Computed values

1. CSiO4 (space group Imm2, #44): MACE-MPA-0+D3(BJ) (machine-learned potential) formation enthalpy -1.89 eV atom⁻¹
2. Y2HfNbO7 (yttrium hafnium niobium oxide) (space group Cm, #8): MACE-MPA-0 (machine-learned potential) formation enthalpy -3.33 eV atom⁻¹
3. CsRbH2 (cesium rubidium hydride) (space group P4/mmm, #123): vdW-DF-C09 formation enthalpy -0.41 eV atom⁻¹
4. W-Ti compound WTi3 (space group R-3m, #166): PBE formation enthalpy 0.05 eV atom⁻¹